m-HfO$_{2}$ (001) slab in vacuum (P21/c, 6 cation layers), 2×1 cell, bare, doped with 1 La for Hf and 1 interstitial H per 53 Å² cell, dopants in the second cation layer / r2SCAN+rVV10 (remark: this method missed its lab check; includes a lasting rearrangement of the host; includes a move of the H to the surface) / E$_{seg}$(La) relative to mid-slab sites (negative if the segregated site is preferred): -0.694 eV per La
a Si dangling bond (backed by three Si) near the interface of SiO2 on Si(001) (model 3), 0.8 Å into the Si from interface 2, total charge 0, reaction: Si• + H2 → Si-H + H / HISS + transition-state theory with a kT/h prefactor (remark: one path at one site in one model; the same calculation in HSE06 missed its lab check) / log₁₀ of the forward reaction rate (s⁻¹) including zero-point energy at 125 °C: 0.9 / log₁₀ of the forward reaction rate (s⁻¹) including zero-point energy at 400 °C: 6.1
RuAl [Pm$\bar{3}$m], free-standing 1.9 nm thick (110) film, 9 monolayers / r2SCAN meta-GGA (remark: magnetic here, unlike the bulk, perhaps spuriously) / geometry-optimised interlayer separation (layers 1 and 2 from the top): 2.092 Å / geometry-optimised interlayer separation (layers 2 and 3 from the top): 2.100 Å / geometry-optimised interlayer separation (layers 3 and 4 from the top): 2.109 Å
amorphous InGaZnO_x (In/Ga/Zn molar ratio 4/2/3), In atom (with a share of the trapped electrons; neighbours O at 2.18, 2.23, 2.23, 2.24 and 2.41 Å; nearest metal Zn at 2.85 Å; 4.45 Å from the defect) at interstitial H (charge -1; as a hydroxyl; nearest metals Zn at 2.6 Å, In at 2.6 Å, In at 2.7 Å, Ga at 2.8 Å and Ga at 3.1 Å) / LAK ΔSCF on r2SCAN geometries (remark: not checked against measurements; a learned potential made the glass; it may ionize in a larger cell; metals trap two of the electrons, and in HSE06 such forms are almost never as stable as charge +1; without the cell's charged background, about 0.2 eV higher per unit of positive charge) / indium 3d core-level binding energy minus its mean value in the film without defects: -0.77 eV
amorphous Al2O3 with 7.2 OH per nm², C atom (bonded to 3 H and N; one of 4 alike) of intact adsorbed SiH2(NMe2)2, coverage 0.90 per nm² / r2SCAN on r2SCAN+rVV10 geometries (remark: one small patch, and a learned potential made the glass; the surface is metastable, as it has a lower form) / ground-state partial charge on C from Bader analysis: 0.20 e / Bader charge on core-ionised C, counting the hole's positive charge: -0.80 e / core-hole-induced increase in the adsorbate's Bader electron count (overestimates CT): 0.10 / range of initial-state C 1s core-level shifts among like atoms (max − min): 0.23 eV
a Ga dangling bond (backed by three N) near the interface of SiO2 on the polar faces of GaN, 0.7 Å into the GaN from interface 1, the Ga face, (0001), of GaN against SiO2, total charge 0, reaction: Ga• + H2O → Ga-OH + H / LC-ωPBE (remark: one path at one site in one model; the dangling bond's spin starts on another atom; the released atom ends up bonded, not free; more than one step, with one saddle converged; not checked against measurements) / energy barrier from the initial state to the transition state: 1.93 eV
organosilica glass (SiCOH) with Si:CH3 = 3:1 (model composition Si$_{30}$C$_{10}$O$_{55}$H$_{30}$), reaction Si-O + H2 → Si-H + H-O of one molecule with one Si-O bond, scission of a representative 1.61 Å bond, with 4 O around the attacked silicon and 2 Si subtending 142° at the leaving oxygen / r2SCAN+rVV10 (remark: barely checked against measurements; the glass is a bond-switching model; probably about 0.2 eV too low, to judge by coupled cluster on molecules) / TS energy (relative to the isolated molecule and bare glass): 2.60 eV / energy barrier relative to the most stable pre-reaction complex at the bond: 2.70 eV
H2 adsorbed on Al-terminated θ-CuAl2(001) precovered with 2.7 (Cp) per nm², lateral cell area: 1.83 nm² / rev-vdW-DF2 (remark: this method missed its lab check on clean surfaces) / E$_{ads}$ (negative if bound): -0.08 eV